Computed values

1. initially bare Mo(110), after adsorbing 14.3 S per nm², reaction S(g) → S(surface), 0.84 nm² cell: RPBE//r2SCAN+rVV10 (remark: r2SCAN+rVV10 missed its lab check; a rebuilt layer, which a real surface needn't reach) integral reaction energy at this coverage, averaged from zero coverage -4.38 eV
2. BuSH adsorbed on amorphous Si3N4 with 4.3 NH2 and 4.3 NH per nm², coverage 0.86 per nm², intact: HSE06-D3//r2SCAN+rVV10 (remark: not checked against measurements; one small patch, and a learned potential made the glass; the surface is metastable, as it has a lower form) energy of adsorption, negative when adsorption is favorable -0.88 eV
3. a-In-Ga-O (cation ratio In:Ga = 1:5), In atom (bonded to 5 O; 2.75 Å from the defect) at interstitial H (charge +1; as a hydroxyl; nearest metals Ga at 2.4 Å, Ga at 2.5 Å, In at 2.7 Å, Ga at 2.8 Å and Ga at 3.0 Å): r²SCAN (remark: not checked against measurements; a learned potential made the glass; without the cell's charged background, about 0.2 eV higher per unit of positive charge; with the core hole its sign may differ) initial-state In 1s core-level binding energy shift relative to the In average in the defect-free film 0.07 eV, ΔE$_B$(In 1s, initial state) with respect to the same site in the defect-free cell 0.34 eV
4. unmodified copper (111), ordered monolayer of the alcohol C12H26O (R-OH → RO* + ½ H2, R = dodecyl), coverage 5.21 molecules nm⁻², 2 per surface cell: optB88-vdW on rev-vdW-DF2 geometries (remark: not checked against measurements; noisy by about 0.05 eV) WF of the uncoated surface 5.09 eV
5. a-In–Ga–Zn–O with cation ratio In:Ga:Zn = 4:2:3, In atom (bonded to 5 O; 3.97 Å from the defect) at interstitial H (charge -1; as a hydroxyl; nearest metals Zn at 2.6 Å, In at 2.6 Å, In at 2.7 Å, Ga at 2.8 Å and Ga at 3.1 Å): r²SCAN (remark: such values missed their lab check, which had only other elements; a learned potential made the glass; it may ionize in a larger cell; metals trap two of the electrons, and in HSE06 such forms are almost never as stable as charge +1) ¹¹⁵In quadrupole coupling C_Q (eQV_zz/h) 313 MHz, η$_Q$ 0.73
6. dissociation of adsorbed Ti(CH$_3$)Cl$_3$ into adsorbed Ti(CH$_2$)Cl$_3$ and an adsorbed H atom on Al-terminated γ-TiAl(110): optB88-vdW//rev-vdW-DF2 (remark: this method puts whole depositions too far uphill) ΔE$_{rxn}$ (species adsorbed separately) 0.09 eV
7. a-In–Ga–Zn–O with cation ratio In:Ga:Zn = 5:1:6, O atom (bonded to 2 In and 1 Ga; to 3 In and 1 Ga without the defect; 3.43 Å from the defect) at interstitial H (charge -1; as H on metal; nearest metals In at 1.9 Å, Zn at 1.9 Å, Zn at 2.4 Å, In at 2.5 Å and Ga at 3.2 Å): LAK on r2SCAN geometries (remark: such values missed their lab check; a learned potential made the glass; usually not the lowest form at this charge) nuclear quadrupole coupling constant C_Q of ¹⁷O -3.51 MHz
8. Σ35 (513)[11-2] symmetric tilt grain boundary in bcc Ta: PBEsol (remark: not checked against measurements; may depend on the cell's size) ideal work of separation 4.16 J m-2